Simulation summary

According to r2SCANh, tetragonal Au2Cu2RbK3Cl4Br8 [P-4m2] (remark: doubtful: it includes the strain energy of another functional's geometry) has an E_mix (ref. Rb2CuAuCl2Br4 and K2CuAuCl2Br4, both I4/mmm) of -0.054 meV atom⁻¹.